Simulation summary

Crystal  System  Theory  Remark  Free energy of reaction (each gas at 1 bar, 25 °C) [eV]  Free energy of reaction (each gas at 1 bar, 400 °C) [eV]  Free energy of reaction (each gas at 1 bar, 900 °C) [eV]
non-crystalline SiC hydrogenated to 42 at.% H (cell formula Si40C44H60)  reaction Si-Si + CH3OH → Si-OCH3 + H-Si of one molecule with one Si-Si bond, at one 2.38 Å bond picked as typical, with the attacked Si bonded to 3 C and 1 Si, and the leaving Si to 3 C and 1 Si at angles of 97°, 109° and 115° to the bond  r²SCAN+rVV10  this method missed its lab check on reaction energies; the glass is a bond-switching model; other bonds change too  1.34  2.07  3.00